PET-MAD-S 1.6 (machine-learned potential) gives MgCd3Zn2Se6 [P3m1] a shear modulus (Hill average) of 18.52 GPa, a Young's modulus (Hill average) of 49.57 GPa, an elastic constant C11 of 75.23 GPa, an elastic constant C12 of 38.67 GPa, an elastic constant C13 of 35.04 GPa and an elastic constant C33 of 93.08 GPa.
HSE06 hybrid DFT predicts that AlNbO4 [Cmmm, #65] has a longest distance from Al to its first shell of neighbours of 1.947 Å.
HSE06 hybrid DFT gives VZr3Ti2N6 [P-3m1, #164] (in the HfZr3Ti2N6 lattice) a calculated band gap of 0.0 eV.
HSE06 hybrid DFT predicts that Ca2MgIn3Zn4 [C222] has a formation energy of -0.3 eV per atom.
HSE06 hybrid DFT gives Mg4Cu2In [R-3m, #166] (remark: doubtful: the k-mesh, or the interpolation on it, may be too coarse) a density of states within about 0.2 eV of the Fermi level of 0.302 states/eV per atom.
HSE12 gives K2TeBr3Cl3 [Cm, #8] a calculated smallest direct gap of 3.605 eV and a hole mass (harmonic mean over directions) of 2.119 m_e.
HSE06 hybrid DFT gives Sr2Cu2MgO2Se2 [I4/mmm, #139] a calculated band gap of 2.4 eV.
HSE06 hybrid DFT predicts that Na2Ga2O2SSe [Pm, #6] (+2% biaxial strain parallel to (001)) has a calculated band gap of 3.5 eV.
M06 gives Sc2S2Se [Immm, #71] (-1% [001] uniaxial strain) a calculated band gap of 2.9 eV.
DFT (PBEsol) gives Zn3Al [Pm-3m, #221] a density of states within about 0.2 eV of the Fermi level of 0.296 states/eV per atom, a mean Fermi velocity of 13.61 10⁵ m/s, a Drude plasma energy (mean over directions) of 11.68 eV and a resistivity times mean free path, ρλ (mean over directions) of 5.794 10⁻¹⁶ Ω m².
DFT (PBEsol) predicts that RbAuC2 [P4/mmm] (-4.5% uniaxial strain along [001], other dimensions held) has a lowest optical phonon at the zone centre (negative if imaginary) of 32.52 cm⁻¹, a mean electronic relative permittivity of 4.779 and a long-wavelength refractive index (mean over directions) of 2.186.
SCAN+rVV10 predicts that GeC [R-3m, #166] ((0001) plane strained biaxially by -1.5%, remaining dimensions unchanged) has an energy relative to the unstrained cell of 8.473 meV/atom and a mean in-plane stress, positive in tension of -7.768 GPa.